WC predicts that CrRuSb₂ [Pmc2₁, no. 26] (spin-parallel state) has a density of states within about 0.4 eV of the Fermi energy of 0.619 states/eV per atom, an electron spin polarization in an energy window around E_F of 0.77 % and a highest spin magnetic moment among all atomic sites of 2.605 μB. r²SCAN+rVV10 predicts that Zr₄S₂Se₅Te [P3m1, no. 156] (biaxially strained by +0.75% in the (0001) plane) has a density of states within about 0.4 eV of the Fermi energy of 0.209 states/eV per atom. DFT (LDA) predicts that Pt₂SnHfS₈ [P2/m, no. 10] (biaxially strained by +2% in the (001) plane) has a density of states within about 0.4 eV of the Fermi energy of 0.208 states/eV per atom. WC gives HoSe [I4/mmm] (+2% uniaxial strain along [100]) a density of states within about 0.4 eV of the Fermi energy of 0.511 states/eV per atom and a highest spin magnetic moment among all atomic sites of 4.093 μB. DFT-PBEsol gives Co₈BC₃ [C2/m, no. 12] (ferromagnetic (001) sheets with alternating magnetization) a density of states within about 0.4 eV of the Fermi energy of 1.093 states/eV per atom, an electron spin polarization in an energy window around E_F of -7.27 %, a highest spin magnetic moment among all atomic sites of 0.092 μB and an energy relative to the ferromagnetically initialized state of 0.00 meV per Co atom. r²SCAN+rVV10 gives PdPt₂Fe₈Mn [Amm2, no. 38] (+4.5% [001]/[010] shear strain) (remark: not the ground state; doubtful: the cells may differ in a second way, such as a distortion that only some of them made, so their differences needn't come from the stated change) a density of states within about 0.4 eV of the Fermi energy of 0.642 states/eV per atom. hybrid DFT (HSE06) gives Ag₂CuAu₉ [Cmmm, no. 65] a density of states within about 0.4 eV of the Fermi energy of 0.228 states/eV per atom. DFT (r2SCAN) gives VFeCoSi [P4222] a density of states within about 0.4 eV of the Fermi energy of 0.567 states/eV per atom, an electron spin polarization in an energy window around E_F of 78.28 % and a highest spin magnetic moment among all atomic sites of 1.054 μB. hybrid DFT (HSE06) predicts that Zn₂Au₃Cu₃Ba₈ [Fmm2, no. 42] (Fmm2 configuration, 100% heteroatomic pairs) has a density of states within about 0.4 eV of the Fermi energy of 0.627 states/eV per atom. rev-vdW-DF2 predicts that MoMn3Te8 [R-3m] has a density of states within about 0.4 eV of the Fermi energy of 0.674 states/eV per atom, an electron spin polarization in an energy window around E_F of -6.76 % and a highest spin magnetic moment among all atomic sites of 2.905 μB. MS-PBEl gives SnHf₃S₅Te₃ [P3m1, no. 156] a density of states within about 0.4 eV of the Fermi energy of 0.289 states/eV per atom. vdW-DF predicts that SnCuMn [Pnma, no. 62] has a density of states within about 0.4 eV of the Fermi energy of 0.598 states/eV per atom, an electron spin polarization in an energy window around E_F of -51.84 % and a highest spin magnetic moment among all atomic sites of 3.524 μB. AM05 predicts that Nb₂SeS [Cm, no. 8] (+2% equibiaxial strain in (001), other strain components zero) has a density of states within about 0.4 eV of the Fermi energy of 0.682 states/eV per atom. DFT (r2SCAN) gives Au₅Ag₅Pt₂ [Pmmm, no. 47] (uniaxially strained by +1% along [010]) a density of states within about 0.4 eV of the Fermi energy of 0.340 states/eV per atom, an elastic strain energy of 0.336 meV/atom and an applied uniaxial stress (σ > 0 for tension) of 0.731 GPa. TASK gives AlCr₂TiC₂ [P6₃/mmc, no. 194] (uniaxially strained by +2% along [0001]) a density of states within about 0.4 eV of the Fermi energy of 0.416 states/eV per atom, an electron spin polarization in an energy window around E_F of 29.54 % and a highest spin magnetic moment among all atomic sites of 2.194 μB. optB86b-vdW predicts that Au₅Os₂Si [Pbam, no. 55] has a density of states within about 0.4 eV of the Fermi energy of 0.608 states/eV per atom.